Computed values

Crystal, Space group, Case, Functional, Remark, Result
ordered Sn0.5Ge2.5C, Cmm2, -, PET-OMat-S (machine-learned potential), without LO-TO splitting, highest Γ-point phonon frequency 510 cm⁻¹
ordered Na0.5Li0.5BeSb, P-3m1, uniaxial strain ε = +3.6% along [11-20], WC, -, computed minimum direct band gap 1.086 eV
Zn3Al, C2/m, +2% biaxial strain in the (010) plane, r2SCAN+D4, doubtful, average band velocity magnitude at E_F 13.67 10⁵ m/s
CsMgAgO2, Cmme, -, optPBE-vdW, -, cell volume per atom 19.9 Å^3/atom
Ca2Cu2BiAs, P-6m2, -, DFT-PBEsol, -, "stiffness matrix element C33 64.68 GPa; stiffness matrix element C44 31.27 GPa; Poisson's ratio (Voigt–Reuss–Hill average) 0.254; polycrystalline longitudinal sound velocity 4.075 km/s; speed of sound (shear waves, polycrystal) 2.340 km/s; Debye temperature derived from elastic moduli 277.3 K"
FrCs3Br4, Cmmm, -0.75% biaxial strain parallel to (010), DFT-r2SCAN, -, frequency of the lowest Γ-point optical mode (negative values denote imaginary frequencies) 21.48 cm⁻¹; ε_∞ (isotropic average) 2.483; direction-averaged n(0) 1.576
Ba2NbSnO6, Fm-3m, -, DFT-HSE06, -, E_f -2.50 eV atom⁻¹
IrAsS, Pca21, -, DFT-r2SCAN, -, computed band-gap energy 1.67 eV
wurtzite boron phosphide, -, uniaxial strain ε = -0.8% along [0001], DFT (LDA), -, E_strained − E_unstrained 1.286 meV atom⁻¹; σ_uniaxial (tensile > 0) -3.914 GPa
Cd2Mg2S3Se, Amm2, -, PET-MAD-S 1.6 (machine-learned potential), without LO-TO splitting, highest Γ-point phonon frequency 338 cm⁻¹
CaCd2ZnO4, Imma, -, r2SCAN+rVV10, -, cell volume per atom 12.2 Å^3/atom
TiPtAu, P4/nmm, -, DFT-PBEsol, -, bulk modulus B 200 GPa